First-principles data

compound  symmetry  theory  largest Stoner factor
Sc4ZrO  C2/c, #15  linear response in LDA  0.63
Hf2CS MAX phase  P63/mmc, #194  linear response in LDA  0.30
Sc3AsTe2  R-3m, #166  linear response in LDA  0.51